Compound	Symmetry	System	Functional	Change of the net moment by a vacancy [μB]
ordered Ta0.75Nb0.25O5As	P2_1, #4	neutral vacancy on the O sublattice (VO)	DFT-r2SCAN	0.00
ordered In0.5Ga0.5O	R-3m, #166	neutral vacancy on the O sublattice (VO)	DFT-r2SCAN	0.00
intermetallic Zr3Ag2Al	P4/mmm, #123	neutral vacancy on the Al sublattice (VAl)	DFT-r2SCAN	0.00
intermetallic CoPt2Al6	Immm, #71	neutral vacancy on the Co sublattice (VCo)	DFT-r2SCAN	0.00
BiAlO3 (bismuth aluminum oxide)	R-3, #148	neutral vacancy on the O sublattice (VO)	DFT-r2SCAN	0.00
LiRh3Ga2	P-3m1	neutral Li vacancy	DFT-r2SCAN	0.00
Ca2PbSnSi2O10	P-1, #2	neutral vacancy on the O sublattice (VO)	B3LYP	0.00
La4HfIr3O14 (lanthanum hafnium iridium oxide)	R-3m, #166	neutral vacancy on the O sublattice (VO)	DFT-r2SCAN	0.32